DFT results

Within r²SCAN+SOC, Al-site Ge (next to 4 Ag and 8 Al) in Ag6Al5 (space group No. 8) (1-in-15 replacement) is found to have a density of states within about 0.4 eV of the Fermi level of 0.298 states/eV per atom. Within PET-MAD-S 1.6 (machine-learned potential), Ga-site Si in Sr3Ir4Ga4 (space group No. 121) (1-in-12 replacement) is found to have a substitution energy of -0.78 eV. The (10-11) facet of Ti6Ni7 (space group No. 166) (8.1 Å thin film) was studied in r²SCAN, where its density of states within about 0.2 eV of the Fermi level equals 1.082 states/eV per atom, its spin polarisation near the Fermi level equals 11.07 % and its largest spin moment on one atom equals 0.938 μB. P-site Ge (3-fold site) in Ca3Cu2Zn2P4 (space group No. 164) (1-in-12 replacement) was studied in r²SCAN+D3(BJ)-ATM (remark: doubtful), where its net spin moment of the cell equals 0.241 μB and its largest spin moment on one atom equals 0.024 μB. W4Mo4Cr (space group No. 69) was studied in GGA-PBEsol, where its elastic Debye temperature equals 419.3 K. A neutral Te interstitial in La5Zn2Te (space group I4/mcm) (32-atom cell, from the pure elements) was studied in HSE (remark: doubtful: it includes the strain energy of another functional's geometry), where its defect formation energy equals -1.59 eV. The (010) surface of MgHg2SSe2 (space group Cmc21) (10.9 Å film) was studied in HSE, where its computed smallest direct gap equals 1.827 eV. RbCuTe3 (space group No. 15) was studied in LDA (remark: doubtful), where its density of states within about 0.2 eV of the Fermi level equals 0.303 states/eV per atom. Within BEEF-vdW, HfMo2Ti2S5Se5 (space group Cm) (remark: doubtful) is found to have a density of states within about 0.4 eV of the Fermi level of 0.521 states/eV per atom, a spin polarisation near the Fermi level of 4.43 % and a largest spin moment on one atom of 0.853 μB. Within rVV10, a sheet of Ca2CdI6 (space group C2/m) (1 layer) is found to have an electron affinity of 4.03 eV. The (110) facet of ordered ZrIn0.5Al0.5 (space group No. 47) (10.0 Å thin film) was studied in GGA-PBEsol, where its surface energy equals 1.54 J/m2. Li4H16AsP3C4O12 (space group P1) was studied in MACE-MPA-0+D3(BJ) (machine-learned potential) (remark: doubtful: the cell isn't fully relaxed), where its energy of formation equals -1.33 eV/atom. Within mBEEF, the (11-20) facet of NbCu2 (space group No. 191) (8.5 Å thin film) (remark: doubtful: it includes the strain energy of another functional's geometry) is found to have a surface energy of 2.19 J/m2. P-site S (site 2 of 5) in B6P5As (space group No. 8) (1-in-10 replacement) was studied in HSE (remark: doubtful: it includes the strain energy of another functional's geometry), where its substitution energy equals 2.11 eV. Within HSE, a neutral In vacancy (next to 6 Ag and 2 In) in Sr3Ag8In3 (space group No. 12) (vs. pure elements, 28 atoms/cell) (remark: doubtful: it includes the strain energy of another functional's geometry) is found to have a defect formation energy of 0.92 eV. Within SevenNet-l3i5 (machine-learned potential), Pd-site Cu in Pd3AuSn2Sb6 (space group No. 148) (1-in-6 replacement) is found to have a substitution energy of 1.13 eV. A neutral Se antisite on the S site in Cd3S2Se (space group No. 71) (vs. pure elements, 30 atoms/cell) was studied in SevenNet-0 (machine-learned potential), where its defect formation energy equals 0.09 eV. Within HSE, NiPdSi2 (space group P4mm) is found to have a density of states within about 0.4 eV of the Fermi level of 0.219 states/eV per atom and an energy of mixing from NiSi and PdSi in the Pmmn structure of 44.78 meV/atom. The (101) facet of BaCo6As4 (space group No. 139) (7.4 Å thin film) was studied in GGA-PBEsol, where its density of states within about 0.2 eV of the Fermi level equals 0.957 states/eV per atom, its spin polarisation near the Fermi level equals -24.66 % and its largest spin moment on one atom equals 0.873 μB. The (001) surface of Nb3Ga2C (space group P4132) (7.0 Å film) was studied in GGA-PBEsol, where its surface energy equals 2.70 J/m2. Within GGA-PBEsol, Rb2MgClBr3 (space group No. 71) is found to have a mean electron mass of 0.35 m_e. Within r²SCAN, the (010) facet of SrSn2Se3 (space group No. 26) (11.0 Å thin film) is found to have a surface energy of 0.29 J/m2. Within r²SCAN+D3(BJ), Zn-site Ag in ZnAl2GeN4 (space group No. 121) (1-in-5 replacement) is found to have a computed widest gap near the Fermi level of 2.485 eV and a computed gap between filled and empty levels of 0.038 eV. Within HISS, the (110) facet of La3Cu2Zn (space group No. 123) (10.3 Å thin film) is found to have a work function of 2.87 eV.